compound & symmetry & case & theory & remark & result \\
\hline
kutnahorite (CaMnC$_{2}$O$_{6}$) & - & (0001)-oriented surface, outermost layer half a plane of Mn, subsurface CO$_{3}$ & r²SCAN+U & - & height of occupied surface states above the valence-band maximum (VBM) 0.29 eV; E$_{CBM}$ − E$_{SS}$ (lowest unoccupied surface state) 1.04 eV; half the trace of the surface stress tensor (tensile positive) -1.3 N/m \\
Mn$_{2}$Rb$_{3}$Cl$_{7}$ & I4/mmm & (112)-oriented surface, outermost layer half a plane of Cl, subsurface Cl, Rb, half a plane of Cl and Mn & r²SCAN+U+rVV10 & - & height of occupied surface states above the valence-band maximum (VBM) 0.45 eV; half the trace of the surface stress tensor (tensile positive) 0.2 N/m \\
LiGeTaO5 & C2/c & (110) surface, ending in Ge over LiO2 & r2SCAN meta-GGA & - & height of occupied surface states above the valence-band maximum (VBM) 0.37 eV; E$_{CBM}$ − E$_{SS}$ (lowest unoccupied surface state) 0.51 eV; half the trace of the surface stress tensor (tensile positive) -0.8 N/m \\
NH$_{4}$AlF$_{4}$ & P4$_{2}$/mbc & (102)-oriented surface, outermost layer half a plane of F, subsurface HF$_{2}$, half a plane of F and 3 H & r²SCAN+rVV10 & - & height of occupied surface states above the valence-band maximum (VBM) 0.52 eV; E$_{CBM}$ − E$_{SS}$ (lowest unoccupied surface state) 0.28 eV; half the trace of the surface stress tensor (tensile positive) 0.8 N/m \\
Ga$_{2}$GeO$_{4}$ & Ama2 & (100)-oriented surface, outermost layer half a plane of GeO, subsurface O & r2SCAN meta-GGA & - & height of occupied surface states above the valence-band maximum (VBM) 0.11 eV; E$_{CBM}$ − E$_{SS}$ (lowest unoccupied surface state) 0.29 eV; half the trace of the surface stress tensor (tensile positive) 0.3 N/m \\
IrP$_{2}$ & P2$_{1}$/c & (010)-oriented surface, outermost layer P, subsurface Ir & r2SCAN meta-GGA & - & height of occupied surface states above the valence-band maximum (VBM) 0.63 eV; half the trace of the surface stress tensor (tensile positive) 0.5 N/m \\
Re$_{3}$S$_{4}$Br & P2$_{1}$/c & (011)-oriented surface, outermost layer Br, subsurface S & r2SCAN meta-GGA & - & height of occupied surface states above the valence-band maximum (VBM) 0.34 eV; E$_{CBM}$ − E$_{SS}$ (lowest unoccupied surface state) 0.71 eV; half the trace of the surface stress tensor (tensile positive) 0.1 N/m \\
Aurivillius-phase W$_{2}$Bi$_{2}$O$_{9}$ & Pbcn & (100)-oriented surface, outermost layer half a plane of O, subsurface O and W & r2SCAN meta-GGA & - & height of occupied surface states above the valence-band maximum (VBM) 0.12 eV; E$_{CBM}$ − E$_{SS}$ (lowest unoccupied surface state) 0.60 eV; half the trace of the surface stress tensor (tensile positive) 1.7 N/m \\
K3NdV2O8 & P21/m & (001) surface, ending in O (out of KVO2) over KVO (out of KVO2) and 2 O & r2SCAN meta-GGA & 4f levels left out & height of occupied surface states above the valence-band maximum (VBM) 0.75 eV; half the trace of the surface stress tensor (tensile positive) 0.7 N/m \\
6H-perovskite Ru$_{2}$NiBa$_{3}$O$_{9}$ & - & (10-10)-oriented surface, outermost layer half a plane of Ba$_{2}$Ni$_{2}$, subsurface O & r²SCAN+U & - & height of occupied surface states above the valence-band maximum (VBM) 0.30 eV; E$_{CBM}$ − E$_{SS}$ (lowest unoccupied surface state) 0.11 eV; half the trace of the surface stress tensor (tensile positive) -0.1 N/m \\
SrCu2O2 & I41/amd & (001) surface, ending in half a plane of SrO2 over 2 Cu & r2SCAN meta-GGA & - & height of occupied surface states above the valence-band maximum (VBM) 0.17 eV; E$_{CBM}$ − E$_{SS}$ (lowest unoccupied surface state) 0.46 eV; half the trace of the surface stress tensor (tensile positive) 0.4 N/m \\
Sr2YAlS5 & Cmc21 & (010) surface, ending in S over S & r2SCAN meta-GGA & - & height of occupied surface states above the valence-band maximum (VBM) 1.02 eV; half the trace of the surface stress tensor (tensile positive) -0.4 N/m \\
WMgSr$_{2}$O$_{6}$ & Fm-3m & (110)-oriented surface, outermost layer 2 O, subsurface Sr$_{2}$MgWO$_{2}$ & r2SCAN meta-GGA & - & height of occupied surface states above the valence-band maximum (VBM) 0.33 eV; half the trace of the surface stress tensor (tensile positive) 0.1 N/m \\
MnPSe$_{3}$ & R-3 & (01-12)-oriented surface, outermost layer P, subsurface 2 Se & r²SCAN+rVV10 & - & height of occupied surface states above the valence-band maximum (VBM) 0.17 eV; E$_{CBM}$ − E$_{SS}$ (lowest unoccupied surface state) 0.80 eV; half the trace of the surface stress tensor (tensile positive) 0.5 N/m \\
ReCsO$_{4}$ & Pnma & (011)-oriented surface, outermost layer half a plane of O, subsurface Re, half a plane of O and O & r2SCAN meta-GGA & - & height of occupied surface states above the valence-band maximum (VBM) 0.48 eV; half the trace of the surface stress tensor (tensile positive) 0.0 N/m \\
Mo$_{2}$WO$_{6}$ & P4$_{2}$/mnm & (110)-oriented surface, outermost layer O, subsurface 2 O & r²SCAN+U & - & height of occupied surface states above the valence-band maximum (VBM) 0.98 eV; half the trace of the surface stress tensor (tensile positive) 0.1 N/m \\
VTi$_{2}$O$_{6}$ & P4$_{2}$/mnm & (101)-oriented surface, outermost layer half a plane of V, subsurface O & r²SCAN+U & - & height of occupied surface states above the valence-band maximum (VBM) 0.54 eV; half the trace of the surface stress tensor (tensile positive) -1.0 N/m \\
Sr$_{2}$BaO$_{3}$ & P-3m1 & (10-12)-oriented surface, outermost layer Sr2BaO3, subsurface Sr2BaO3 & r2SCAN meta-GGA & - & height of occupied surface states above the valence-band maximum (VBM) 0.24 eV; half the trace of the surface stress tensor (tensile positive) 1.6 N/m \\
Ta$_{2}$SrO$_{6}$ & Pnma & (010)-oriented surface, outermost layer half a plane of SrO$_{2}$, subsurface O & r2SCAN meta-GGA & - & height of occupied surface states above the valence-band maximum (VBM) 0.22 eV; half the trace of the surface stress tensor (tensile positive) 1.3 N/m \\
Hf$_{3}$Ca$_{2}$O$_{8}$ & C2/m & (110)-oriented surface, outermost layer O, subsurface O and Ca & r2SCAN meta-GGA & - & height of occupied surface states above the valence-band maximum (VBM) 0.44 eV; half the trace of the surface stress tensor (tensile positive) 0.2 N/m \\
MgS & F-43m & (100) surface, ending in half a plane of Mg over S & r2SCAN meta-GGA & - & height of occupied surface states above the valence-band maximum (VBM) 0.17 eV; E$_{CBM}$ − E$_{SS}$ (lowest unoccupied surface state) 0.44 eV; half the trace of the surface stress tensor (tensile positive) -0.4 N/m \\
K3CaHP2O8 & C2/m & (11-1) surface, ending in half a plane of K over O & r2SCAN meta-GGA & - & height of occupied surface states above the valence-band maximum (VBM) 0.23 eV; half the trace of the surface stress tensor (tensile positive) 0.2 N/m \\
Ti$_{3}$Ba$_{4}$O$_{10}$ & I4/mmm & (100)-oriented surface, outermost layer Ti3Ba4O10, subsurface Ti3Ba4O10 & r2SCAN meta-GGA & - & height of occupied surface states above the valence-band maximum (VBM) 1.06 eV; half the trace of the surface stress tensor (tensile positive) 2.0 N/m \\
NdPS & Pnma & (101)-oriented surface, outermost layer Nd, subsurface Nd and S & r2SCAN meta-GGA & 4f levels left out & height of occupied surface states above the valence-band maximum (VBM) 0.12 eV; half the trace of the surface stress tensor (tensile positive) 0.8 N/m \\
alpha-SeO$_{2}$ & - & (110)-oriented surface, outermost layer half a plane of O, subsurface half a plane of Se, half a plane of O, half a plane of Se, 2 O, half a plane of O and Se & r²SCAN+rVV10 & - & height of occupied surface states above the valence-band maximum (VBM) 0.22 eV; half the trace of the surface stress tensor (tensile positive) -0.2 N/m \\
SnIn$_{2}$Te & I-42d & (101)-oriented surface, outermost layer half a plane of In, subsurface Te & r²SCAN+rVV10 & - & height of occupied surface states above the valence-band maximum (VBM) 0.11 eV; half the trace of the surface stress tensor (tensile positive) 1.0 N/m \\
CrYTeO$_{6}$ & P-31c & (0001)-oriented surface, outermost layer half a plane of Y, subsurface 3 O & r²SCAN+U & - & height of occupied surface states above the valence-band maximum (VBM) 0.84 eV; half the trace of the surface stress tensor (tensile positive) -4.6 N/m \\
MgV$_{4}$O$_{10}$·4H$_{2}$O & P-1 & (101)-oriented surface, outermost layer OH, subsurface H & r²SCAN+U & - & height of occupied surface states above the valence-band maximum (VBM) 0.51 eV; half the trace of the surface stress tensor (tensile positive) 0.6 N/m \\
SrVP$_{2}$O$_{8}$ & C2/m & (001)-oriented surface, outermost layer half a plane of Sr, subsurface O & r²SCAN+U & - & height of occupied surface states above the valence-band maximum (VBM) 0.10 eV; half the trace of the surface stress tensor (tensile positive) -0.7 N/m \\
Rb$_{3}$NpO$_{4}$(OH)$_{2}$·H$_{2}$O & P2$_{1}$/c & (001)-oriented surface, outermost layer Rb, subsurface O & r2SCAN meta-GGA & - & height of occupied surface states above the valence-band maximum (VBM) 0.31 eV; half the trace of the surface stress tensor (tensile positive) 0.1 N/m \\
PbTl$_{2}$GeS$_{4}$ & P2$_{1}$/c & (30-2)-oriented surface, outermost layer TlPbGeS$_{3}$, subsurface TlS & r²SCAN+rVV10 & - & height of occupied surface states above the valence-band maximum (VBM) 0.12 eV; half the trace of the surface stress tensor (tensile positive) 0.2 N/m \\
FeCaOSe & Pnma & (013)-oriented surface, outermost layer O, subsurface Fe & r2SCAN meta-GGA & - & height of occupied surface states above the valence-band maximum (VBM) 0.27 eV; half the trace of the surface stress tensor (tensile positive) 0.4 N/m \\